{"compound": "Ga2BNP2", "space_group": "Cm, no. 8", "method": "RPA@r²SCAN", "ΔHf [eV per atom]": -0.4}
{"compound": "ZnCuSrBa", "space_group": "R3m, no. 160", "method": "DFT (LDA)", "remark": "doubtful", "average vF [10⁵ m/s]": 4.342}
{"compound": "GaTi3C", "space_group": "Cmcm, no. 63", "system": "-2.4% uniaxial strain along [001], other dimensions held", "method": "DFT (r2SCAN)", "softest optical mode frequency at q = 0 (negative if unstable) [cm⁻¹]": 143.0}
{"compound": "MgScTi", "space_group": "I4mm", "method": "DFT (r2SCAN)", "ΔHf [eV per atom]": 0.0}
{"compound": "AlBi2Ca2BO8", "space_group": "Cm, no. 8", "method": "MACE-MPA-0+D3(BJ) (machine-learned potential)", "maximum phonon frequency at Γ (simulation cell) [cm⁻¹]": 1191}
{"compound": "ScSr2PO6", "space_group": "I4/mmm, no. 139", "system": "on the lattice of Sr2ScSbO6", "method": "HISS+SOC", "calculated energy gap [eV]": 5.7}
{"compound": "Na2KAs", "space_group": "Fm-3m, no. 225", "method": "WC", "calculated lowest direct bandgap [eV]": 0.571}
{"compound": "RbMg4P2Bi", "space_group": "P4/mmm, no. 123", "method": "DFT-PBEsol", "G_Hill [GPa]": 8.67, "Young's modulus (Voigt–Reuss–Hill average) [GPa]": 23.36, "C11 [GPa]": 72.31, "C12 [GPa]": 10.79, "C13 [GPa]": 8.83}